isolated slab of 4 cation layers cleaved from bulk brookite TiO$_{2}$ parallel to (111), indexed in a 9.2 × 5.4 × 5.1 Å basis, double-sided H$_{2}$O adsorption, 7 per side per 74 Å² cell by r2SCAN+rVV10 (remark: not checked against measurements) => average surface M–O_2c bond length 1.86 Å, average Bader charge of 2-fold coordinated surface O -1.12 e, average surface M–O_3c bond length 1.96 Å, average Bader charge of 3-fold coordinated surface O -1.18 e, ⟨M–OH⟩ bond length for surface OH on 1 metal center 1.92 Å, mean QTAIM charge of surface OH with 1 nearest-neighbour cation -0.61 e
Pbcn ZrO$_{2}$ (111) slab in vacuum (3 cation layers), hkl relative to a 5.0 Å × 5.6 Å × 5.2 Å cell, unpassivated by r2SCAN+rVV10 (remark: not checked against measurements; the Pbcn crystal isn't quite a minimum; it may have no barrier to the lower form; only metastable) => average bond length d$_{avg}$ of O coordinated to 2 metal atoms at the surface with lower E$_{vac}$ 2.02 Å, average Bader charge Q$_{B}$ of oxygen with 2 neighbouring cations at the face where the vacuum level is lower -1.27 e, average bond length d$_{avg}$ of O coordinated to 3 metal atoms at the surface with lower E$_{vac}$ 2.14 Å, average Bader charge Q$_{B}$ of oxygen with 3 neighbouring cations at the face where the vacuum level is lower -1.33 e, average bond length d$_{avg}$ of O coordinated to 4 metal atoms at the surface with lower E$_{vac}$ 2.28 Å, average Bader charge Q$_{B}$ of oxygen with 4 neighbouring cations at the face where the vacuum level is lower -1.40 e